Formula; System; Theory; Remark; Result
B-substituted β-Ga2O3 (C2/m, B on Ga sites, B/(B+Ga) = 4.17 at.%, 1.6×10²¹ cm⁻³); periodic array of neutral dopants, site beside 4 O, at the undoped r2SCAN lattice, site symmetry m, no spin-orbit coupling; r2SCAN; "not checked against measurements; another form is close in energy, and other methods may prefer it"; dopant scattering potential for electrons (rms matrix element times cell volume, between states 0.67 Å⁻¹ apart and 1.21 eV from the band edge) 62 eV Å³
SiGe (F-43m) with Bi on 0.926% of the Ge sites (2.2×10²⁰ cm⁻³); ordered alloy, periodic array of neutral dopants, at the undoped r2SCAN lattice, no spin-orbit coupling; LAK on r2SCAN geometries; not checked against measurements; dopant scattering potential for electrons (rms matrix element times cell volume, between states 0.38 Å⁻¹ apart and 0.00 eV from the band edge) 110 eV Å³